Task: estimate the DFT (r2SCAN) result for CaLa3Ga4 (P4/mmm, No. 123).
Answer: mean Bader basin volume (Ca) 14.9 Å³, mean Bader basin volume (La) 24.9 Å³ and mean Bader basin volume (Ga) 30.2 Å³